DFT results

r2SCAN+rVV10 run on slab model of the tetragonal ZrO2 (100) surface (P42/nmc, free-standing, 8 cation layers), indexed on a 3.6 × 3.6 × 5.2 Å cell, in-plane lattice relaxed, with areas as cut, bare (remark: not checked against measurements) finished: energy of the uncleaved crystal above the bulk monoclinic phase (space group P21/c) = 60.9 meV per cation
HSE06 on r2SCAN+rVV10 geometries run on a free-standing (101) film of 3 cation layers cut from non-polar orthorhombic (Pbcn) Hf0.5Zr0.5O2, indexed on a 4.9 × 5.7 × 5.2 Å cell, Hf and Zr in alternate planes, bare (remark: not checked against measurements) finished: energy of the uncleaved crystal above the bulk monoclinic phase (space group P21/c) = 84.1 meV per cation